First-principles data

A Ga atom (bonded to 5 O; 2.31 Å from the defect) at interstitial H (charge -1; as a hydroxyl; nearest metals Ga at 2.3 Å, Ga at 2.5 Å, Ga at 2.5 Å, Ga at 2.6 Å and In at 3.0 Å) in amorphous In-Ga-O with In:Ga = 1:2 was studied in r2SCAN (remark: not checked against measurements; a learned potential made the glass; metals trap two of the electrons, and in HSE06 such forms are almost never as stable as charge +1; includes a lasting rearrangement of the glass; without the cell's charged background, about 0.2 eV higher per unit of positive charge; with the core hole its sign may differ), where its Ga 1s XPS binding energy shift (initial-state approximation) referenced to the mean of all Ga sites in the defect-free film equals 0.19 eV and its initial-state contribution to the Ga 1s binding energy shift, referenced to the same atom with no defect present equals -0.03 eV.

Within binary-encounter-Bethe (BEB) theory on Hartree-Fock orbitals with an ωB97M-V threshold, gaseous RuCl2(CO)4 (name: tetracarbonyldichlororuthenium) (remark: not checked against measurements) is found to have a total electron impact ionisation cross-section at 10 eV of 0.0486 Å², a total electron impact ionisation cross-section at 12 eV of 0.682 Å² and a total electron impact ionisation cross-section at 15 eV of 2.61 Å².

Within optB88-vdW//rev-vdW-DF2, SiCl2I* dissociation into SiClI* + Cl* on ScSi(010) (Sc/Si termination, c < a < b setting) (remark: the same calculation in rev-vdW-DF2 missed its lab check) is found to have an E_a from the adsorbed reactant of 0.12 eV.

Within rev-vdW-DF2, the reaction (CH3)2NNH2* + O* → CH3N(CH2)NH2* + OH* on Mo(110) precovered with 10.7 O per nm² (1.12 nm² cell) (remark: the layer has a lower arrangement that the search missed; the layer rearranges into a higher form than its reference, and a lower one may exist) is found to have a length of the breaking C-H bond in the transition state of 1.53 angstrom, a H···O distance in the TS geometry (bond making) of 1.11 angstrom, a modulus of the imaginary harmonic frequency of the transition structure on a rigid slab of 953 cm^-1, a net charge on the adsorbate at the saddle point (Bader partitioning) of -0.83 e and an E_ZPE(TS) − E_ZPE(IS) of -0.16 eV.